DFT results

GGA-PBEsol run on Hf8Ga2SiGe [P422, tetragonal] finished: v_L (polycrystal) = 4.458 km/s, transverse sound velocity v_t of the polycrystalline aggregate = 2.579 km/s, Debye temperature (elastic) = 320.5 K